Simulation summary

Within PET-MAD, anharmonic (SCPH), on a structure that the potential relaxed and DFT didn't, Na3AsTe4 (I-43m) (temperature: 600) is found to have a MLIP-based SCPH lowest static phonon frequency of the superlattice at 600 K of 15 cm^-1, a lowest cell-doubling ω_static (SCPH, 600 K, MLIP) of 15 cm^-1, a lowest static optical phonon frequency at Γ (SCPH, ML potential, 600 K) of 31 cm^-1, an anharmonicity score σ^A with quantum zero-point fluctuations at 600 K from SCPH using an MLIP of 0.45, a SCPH atomic volume at 600 K using a machine learning interatomic potential of 32.27 Å³/atom and a vibrational contribution to the free energy at 600 K by SCPH with a machine-learned force field (MLFF) of -245.5 meV/atom.